Calculated properties

Zr2Ni2Sn (P42/mnm) by r2SCAN+rVV10 (remark: doubtful: it includes the strain energy of another functional's geometry) => ΔHf -0.6 eV atom⁻¹